LaMn2B6 in #71 was studied in r2SCAN, where its largest sphere-integrated spin magnetic moment equals 2.22 μB.
Ti3Cu2Zn3 in #71 was studied in r2SCAN, where its largest sphere-integrated spin magnetic moment equals 0.85 μB.
BaFe2O(BO3)2 in #155 was studied in r2SCAN+U, where its largest sphere-integrated spin magnetic moment equals 3.68 μB and its energy of the lowest competing magnetic order relative to the lowest altermagnetic order equals -7.7 meV per magnetic atom.
Zr2Fe12P7 in #174 was studied in r2SCAN, where its largest sphere-integrated spin magnetic moment equals 2.36 μB.
Within r2SCAN, PdVS2 in #166 is found to have a largest sphere-integrated spin magnetic moment of 0.91 μB.
Within r2SCAN, MgCrPt6 in #123 is found to have a largest sphere-integrated spin magnetic moment of 3.08 μB.
Pu3HfO7 in #63 was studied in r2SCAN+U, where its largest sphere-integrated spin magnetic moment equals 4.43 μB and its energy of the lowest competing magnetic order relative to the lowest altermagnetic order equals -4.2 meV per magnetic atom.
Within r2SCAN, Nb2MnCo3 in #166 is found to have a largest sphere-integrated spin magnetic moment of 2.71 μB.
β-Cu(H2PO2)2 was studied in r2SCAN+rVV10, where its largest sphere-integrated spin magnetic moment equals 0.72 μB, its splitting between spin-up and spin-down bands averaged over the top 1 eV of filled states equals 0.003 eV, its average spin splitting in the lowest 1 eV of unoccupied states equals 0.00 eV and its energy of the lowest competing magnetic order relative to the lowest altermagnetic order equals 0.1 meV per magnetic atom.
Within r2SCAN, Cr2Pd8Cu in #12 is found to have a largest sphere-integrated spin magnetic moment of 3.19 μB.
Co3TeO8 in #13 was studied in r2SCAN+U+rVV10, where its largest sphere-integrated spin magnetic moment equals 0.86 μB and its energy of the lowest competing magnetic order relative to the lowest altermagnetic order equals -3.5 meV per magnetic atom.
Within r2SCAN+rVV10, CrSnS2 in #8 is found to have a largest sphere-integrated spin magnetic moment of 2.64 μB.
Within r2SCAN, Sr2Ru7O18 in #2 is found to have a largest sphere-integrated spin magnetic moment of 1.25 μB.
NiFeO(PO4) in #62 was studied in r2SCAN+U, where its largest sphere-integrated spin magnetic moment equals 3.90 μB, its splitting between spin-up and spin-down bands averaged over the top 1 eV of filled states equals 0.024 eV, its average spin splitting in the lowest 1 eV of unoccupied states equals 0.004 eV and its energy of the lowest competing magnetic order relative to the lowest altermagnetic order equals 5.6 meV per magnetic atom.
Y4Ga2S in #12 was studied in r2SCAN, where its largest sphere-integrated spin magnetic moment equals 0.11 μB.
Within r2SCAN, Sc3MnIr4 in #123 is found to have a largest sphere-integrated spin magnetic moment of 3.98 μB.
Within r2SCAN+U, NiSeO3 in Pnma is found to have a largest sphere-integrated spin magnetic moment of 1.71 μB, a splitting between spin-up and spin-down bands averaged over the top 1 eV of filled states of 0.022 eV, an average spin splitting in the lowest 1 eV of unoccupied states of 0.013 eV and an energy of the lowest competing magnetic order relative to the lowest altermagnetic order of 3.1 meV per magnetic atom. In the lab, it shows an ordered moment of 2.11 μB (perovskite, for Ni, 2.3 K, neutron powder diffraction).
Within r2SCAN, CrNi2Ir in #119 is found to have a largest sphere-integrated spin magnetic moment of 2.25 μB.
Within r2SCAN+U, BaCoSbO5 in #15 is found to have a largest sphere-integrated spin magnetic moment of 2.85 μB.
Within r2SCAN, La3Co4P4 in Immm is found to have a largest sphere-integrated spin magnetic moment of 0.96 μB.
Within r2SCAN, CrMnZn2 in #6 is found to have a largest sphere-integrated spin magnetic moment of 3.61 μB.
Within r2SCAN+rVV10, Rb2NbI5Cl in #107 is found to have a largest sphere-integrated spin magnetic moment of 0.61 μB.
Ti2Ir5ZnB2 in #127 was studied in r2SCAN, where its largest sphere-integrated spin magnetic moment equals 0.34 μB and its energy of the lowest competing magnetic order relative to the lowest altermagnetic order equals -3.6 meV per magnetic atom.
Within r2SCAN+U, PbCuF4 in #140 is found to have a largest sphere-integrated spin magnetic moment of 0.78 μB and an energy of the lowest competing magnetic order relative to the lowest altermagnetic order of -1.0 meV per magnetic atom.